Simulation summary

| compound | symmetry | system | functional | ΔE_f [eV] |
|---|---|---|---|---|
| B1 GaN | - | neutral N vacancy (VN), N-rich | r2SCAN | 2.0 |
| Ca₂Ir | Fm-3m | neutral Ir vacancy (VIr), Ir-rich | r2SCAN | 0.3 |
| MgHfO₃ | R3c | neutral O vacancy (VO), O-rich | r2SCAN | 7.2 |
| Rb₂TeSe₄ | C2/m | neutral Se vacancy (VSe), Se-rich | r2SCAN | 0.7 |
| Bi₃AsSe₃ | R3m | neutral Se vacancy (VSe), Se-rich | r2SCAN | 1.8 |
| MgZn₃Te₄ | I-42m | neutral Zn vacancy (VZn), Zn-rich | r2SCAN+rVV10 | 2.9 |
| Cu7Mn11O24 | P1 | neutral Mn vacancy, Mn-rich | r2SCAN+U | 3.8 |
| 3R-CuRhO₂ | - | neutral O vacancy (VO), O-rich | r2SCAN | 3.2 |
| RuMo₂Se₄ | P-1 | neutral Mo vacancy (VMo), Mo-rich | r2SCAN+rVV10 | 3.7 |
| Sc₅HfN₆ | C2/m | neutral N vacancy (VN), N-rich | r2SCAN | 4.5 |
| TiNbSbO₆ | P-1 | neutral O vacancy (VO), O-rich | r2SCAN | 4.4 |
| AgCd₂GaS₄ | P2 | neutral Ag vacancy (VAg), Ag-rich | r2SCAN | 0.7 |
| Hf₃Ni₂Si₃ | Cmcm | neutral Hf vacancy (VHf), Hf-rich | r2SCAN | 4.0 |
| KCuTe | P6₃/mmc | neutral Cu vacancy (VCu), Cu-rich | r2SCAN+rVV10 | -0.2 |
| Sr₆HoSc(BO₃)₆ | R-3 | neutral O vacancy (VO), O-rich | r2SCAN | 6.6 |
| Ca₅MgO₆ | C2/m | neutral Ca vacancy (VCa), Ca-rich | r2SCAN+rVV10 | 9.1 |
| MgWO₄ | C2/m | neutral W vacancy (VW), W-rich | r2SCAN | 12.5 |
| Li₂NiSn₃O₈ | P4₃32 | neutral O vacancy (VO), O-rich | r2SCAN | 4.3 |
| Ga2VO4 | P4122 | neutral V vacancy, V-rich | r2SCAN+U | 1.1 |
| Cu₃Ir₃S₈ | R-3m | neutral Cu vacancy (VCu), Cu-rich | r2SCAN | 1.5 |
| Rb₂Bi₄Se₇ | P2₁/m | neutral Se vacancy (VSe), Se-rich | r2SCAN | 1.9 |
| arsenopyrite-type RuSbTe | - | neutral Te vacancy (VTe), Te-rich | r2SCAN+rVV10 | 4.0 |
| BaGa₂SiSe₆ | P1 | neutral Se vacancy (VSe), Se-rich | r2SCAN | 1.9 |
| Pb₂IrO₆ | P4₂/mnm | neutral O vacancy (VO), O-rich | r2SCAN | 2.5 |
| 1T-PtSe2 | P-3m1 | neutral Se vacancy, Se-rich | r2SCAN+rVV10 | 2.1 |
| Hf₄ZrC₅ | I4/m | neutral C vacancy (VC), C-rich | r2SCAN | 1.2 |
| 9M-BaIrO₃ | - | neutral O vacancy (VO), O-rich | r2SCAN | 2.8 |
| MgGeTeO₆ | P-31c | neutral O vacancy (VO), O-rich | r2SCAN+rVV10 | 3.3 |
| LaPtGa2 | Cmcm | neutral Ga vacancy, Ga-rich | r2SCAN | 1.6 |
| Zr3WN6 | Iba2 | neutral N vacancy, N-rich | r2SCAN | 2.9 |
| Ca2TiIrO6 | P21/c | neutral O vacancy, O-rich | r2SCAN | 3.7 |
| NbCoGe | Pnma | neutral Nb vacancy (VNb), Nb-rich | PBEsol | 3.0 |